Sr2Cu2ZrSe5 in C2/m / PBEsol / heat of formation: -1.3 eV per atom